First-principles data

a-SiMgZrYOxNy (Si:Mg:Zr:Y = 59:28:8:5, O:N = 85:15) | r2SCAN+rVV10 (remark: a learned potential made the glass; this method failed its lab check; its conductivities tend to be low) | vibrational thermal conductivity at 100 K in the Allen–Feldman model 0.457 W/m·K | vibrational thermal conductivity at 150 K in the Allen–Feldman model 0.658 W/m·K | vibrational thermal conductivity at 200 K in the Allen–Feldman model 0.798 W/m·K | vibrational thermal conductivity at 250 K in the Allen–Feldman model 0.897 W/m·K | vibrational thermal conductivity at 400 K in the Allen–Feldman model 1.06 W/m·K | vibrational thermal conductivity at 500 K in the Allen–Feldman model 1.12 W/m·K
a-As₀.₃₇Te₀.₁₇Se₀.₄₆ | r2SCAN+rVV10 (remark: a learned potential made the glass; this method failed its lab check; its conductivities tend to be low) | vibrational thermal conductivity at 600 K in the Allen–Feldman model 0.144 W/m·K